| compound | symmetry | theory | computed band gap [eV] |
|---|---|---|---|
| Mn2TaTe6 | C2/m | HSE06 | 0.00 |
| LiY(CO3)2 | C2/c | HSE06 | 6.78 |
| Cs2UBr5Cl | I4mm | r2SCAN+U | 1.73 |
| MoMn2P12 | C2/c | HSE06 | 0.76 |